When ordered Hf0.75Zr0.25O2 (I-42m) is calculated with crystal optics for second-harmonic generation (r²SCAN's bands, shifted to HSE06's gap), the shortest phase-matched second-harmonic wavelength is 295 nm, the double refraction for 1064 nm light is 0.103 and the spatial walk-off in the optimum phase-matching direction for SHG of 1064 nm light is 2.8 deg. We ran r2SCAN meta-GGA on C7 Mo2 Sc5 (Immm) and found that its calculated density is 5.12 g/cm^3, its formation energy ΔEcp relative to the most competing phases is 104 meV atom⁻¹, its E_coh is 6.50 eV/atom and its DOS at the Fermi level is 0.28 per eV per atom. We ran r2SCAN meta-GGA on Mo3 Nb1 (Fm-3m) and found that its r2SCAN square-wire resistivity ρ (w = 8 nm, T = 300 K, any SOC correction included) is 15.8 micro-ohm cm, its r2SCAN Drude scattering time τ of electrons at 300 K, including any SOC correction is 14.3 fs, its resistivity due to phonon scattering at 77 K, calculated with Ziman's formula is 0.59 micro-ohm cm, its r²SCAN intraband plasma frequency with spin-orbit coupling correction, if any is 7.75 eV, its relative increase in electron-phonon resistivity with temperature at 300 K in r²SCAN (spin-orbit correction included, if any) is 0.384 % per K and its maximum-to-minimum directional resistivity ratio from r2SCAN with any spin-orbit coupling correction is 1.00. When the (032) surface of Li2ZnSnSe4 (Pc) is calculated with r²SCAN+rVV10 (remark: perhaps lowered by a distortion), the specific surface energy is 0.45 J/m^2. We ran r²SCAN+U on Bi3 La1 Ni4 O12 (P1) and found that its heat of formation is -1.50 eV/atom. We ran r2SCAN meta-GGA on Ti8ON3 (C2/m) and found that its calculated density is 4.97 g/cm^3, its formation energy ΔEcp relative to the most competing phases is 20 meV atom⁻¹, its E_coh is 6.13 eV/atom and its DOS at the Fermi level is 0.86 per eV per atom. We ran HSE06 hybrid DFT on In1 Pr1 Se5 Sr2 (Cmc21) (remark: without spin-orbit coupling) and found that its m*_DOS,h (HSE06) is 2.42 m_0, its HSE06 electron DOS mass is 0.27 m_0, its Nv*K* for holes (HSE06) is 1.8, its minimum effective mass of holes over all directions at the HSE06 level is 0.93 m_0, its maximum effective mass of holes over all directions with the HSE06 hybrid functional is 5.92 m_0 and its minimum vertical separation between the two highest valence bands near the VBM (HSE06) is 0.00 eV. We ran anisotropic Eliashberg theory in r²SCAN on Cu4 Sc3 Si4 (Immm) and found that its anisotropic Eliashberg Tc (r2SCAN, with any spin-orbit correction) is 0.0 K. When As2 Gd3 Te1 (P-3m1) is calculated with r2SCAN meta-GGA, the phonon mean-free-path at a normalised accumulated thermal conductivity of 0.5 at 300 K (Peierls–Boltzmann equation, r²SCAN) is 59.7 nm and the four-phonon scattering fraction for heat-carrying modes at 300 K from the Boltzmann transport equation with r2SCAN is 8.7 %. We ran DD-r²SCANH with spin-orbit coupling on Zn2InSbO6 (R3) and found that its Eg^dir − Eg (DD-r2SCANH) is 0.00 eV. We ran r2SCAN meta-GGA on hcp Gd (P63/mmc) and found that its net spin moment is 7.93 μ_B/atom. As measured, it has a saturation moment per atom of 7.63 μB (hcp). When In2 S4 Sc1 (C2/m) (gap: HSE06, wavelength: 470, height: 94) is calculated with MPB, on r²SCAN with the gap of HSE06, the minimum center-to-center spacing of two waveguides at a wavelength of 470 nm is 399 nm. When Sr3Ga3NbSi2O14 (P321) is calculated with G0W0 from r²SCAN (with r²SCAN's spin-orbit coupling added), the theoretical direct QP gap (G₀W₀+SOC) is 6.28 eV and the theoretical offset of the smallest direct gap above the band gap in G0W0 with SOC is 0.06 eV. When Cu2 Se5 Sr2 Zr1 (C2/m) is calculated with HSE06 hybrid DFT, the theoretical band gap is 0.74 eV. We ran r²SCAN+rVV10 on Ge1 S6 Si2 (C2/c) and found that its calculated density is 2.67 g/cm^3, its formation energy ΔEcp relative to the most competing phases is 52 meV atom⁻¹ and its E_coh is 4.16 eV/atom. We ran r2SCAN meta-GGA on Co1 Ge3 Ho1 (Cmmm) and found that its calculated density is 8.31 g/cm^3, its formation energy ΔEcp relative to the most competing phases is 0 meV atom⁻¹ and its DOS at the Fermi level is 0.52 per eV per atom. When Si1 Te4 Zn2 (I-42m) is calculated with vdW-DF3-opt2, the heat of formation is -0.23 eV/atom. When spinel Ni2GeO4 (temperature: 300, mass of: Ge, mass: 28.1) is calculated with Boltzmann equation in the hybrid HSE06, with Ge's mass set to 28.1 (remark: without scattering by spins), the BTE-calculated LTC along the b axis at 300 K using the HSE06 hybrid functional with one element assigned a different mass is 30.52 W m⁻¹ K⁻¹ and the c-axis κL at 300 K (HSE06, phonon BTE, one element's mass modified) is 30.52 W m⁻¹ K⁻¹. When Ca3MgFe2(CO3)6 (P-1) is calculated with r²SCAN+U, the mean free path at which the normalized cumulative κph reaches 0.5 at 300 K in r²SCAN+U BTE calculations is 14.5 nm and the four-phonon contribution to the total scattering rate of heat-carrying phonons at 300 K (BTE, r2SCAN+U) is 13.2 %. When Be1 S4 Zn3 (I-42m) is calculated with r²SCAN+rVV10, the calculated density is 3.85 g/cm^3, the formation energy ΔEcp relative to the most competing phases is 10 meV atom⁻¹ and the E_coh is 3.67 eV/atom. We ran r2SCAN meta-GGA on LiPrO2 (P21/c) and found that its lattice thermal conductivity along the most conductive direction at 300 K (BTE, r2SCAN) is 3.55 W m⁻¹ K⁻¹. When AgSbTe (Pnma) is calculated with HSE06 hybrid DFT, the theoretical lowest direct bandgap is 0.13 eV. When tolovkite (IrSbS) (P213) is calculated with HSE06 hybrid DFT (remark: with a line 95% as strong at 172 cm⁻¹), the position of the strongest Raman peak between 150 and 450 cm⁻¹ (HSE06) is 355 cm-1. When the (11-26) ordered Mg0.2Hg0.4Cd0.4Te surface (R3m) is calculated with r²SCAN+rVV10 (remark: perhaps lowered by a distortion), the specific surface energy is 0.41 J/m^2. We ran r2SCAN meta-GGA on AgAuS2 (C2/m) and found that its K0 is 33 GPa. When the (111) surface of HfW7 (P4/mmm) is calculated with r2SCAN meta-GGA, the WF is 4.30 eV. When ordered Ge0.25Si0.75 (P-4m2) is calculated with r2SCAN meta-GGA, the lattice thermal conductivity along the a axis at 300 K from the Boltzmann transport equation with r2SCAN is 92.34 W m⁻¹ K⁻¹, the κ_lat,b (300 K, BTE, r2SCAN) is 92.34 W m⁻¹ K⁻¹, the lattice thermal conductivity along the c axis at 300 K (BTE, r2SCAN) is 70.31 W m⁻¹ K⁻¹, the phonon mean-free-path at a normalised accumulated thermal conductivity of 0.5 at 300 K (Peierls–Boltzmann equation, r²SCAN) is 1214.2 nm, the lattice contribution to the thermal conductivity at 300 K (directional average, single isotope per element, r2SCAN + BTE) is 95.32 W m⁻¹ K⁻¹ and the four-phonon scattering fraction for heat-carrying modes at 300 K from the Boltzmann transport equation with r2SCAN is 6.0 %. In experiments on Ge0.25Si0.75 (alloy, amorphous), the thermal conductivity is 0.76 W/(m K) (film, differential 3-omega). When As1 O10 V3 (P-1) is calculated with r²SCAN+U, the K0 is 25 GPa. We ran r2SCAN meta-GGA on ordered Ba0.75Sr0.25MgF4 (Cm) and found that its r2SCAN high-frequency relative permittivity is 2.19. When Ag1 Cd2 Ga1 Te4 (I-42m) is calculated with r²SCAN+rVV10, the shear elastic modulus is 15 GPa and the Young's modulus is 41 GPa. We ran r²SCAN's bands fitted to HSE06's (with spin-orbit coupling) on Bi1 Li1 O4 Pd2 (P4/nmm) and found that its electronic band gap used (HSE06 hybrid functional, spin-orbit effects included) is 1.75 eV. When Ca3FeRhO6 (R-3c) (gap: G0W0, wavelength: 193, period: 100, width: 30, height: 200) is calculated with r²SCAN with the gap of VASP's G0W0 from r²SCAN, with independent particles, the Re(ñ) of the film at 193 nm is 2.88 and the thin-film extinction coefficient (k) at λ = 193 nm is 0.98.